DFT results

## F/Si(100) at a coverage of 5.1 nm⁻² (substrate initially bare with p(2×2) buckled dimers), recoil ejection of SiF from the surface, kick along the outward normal to the group SiF as a whole, which has 3 Si-Si bonds to the surface and whose Si lies 1.51 Å below the highest atom, 1.18 nm² cell at 0 K
r2SCAN meta-GGA results
remark: Bader's method divides the host's own bonds unreliably
QTAIM charge of the kicked Si atom prior to the kick: 0.83 e
mean Bader charge on the bonded Si neighbors before the kick: 0.26 e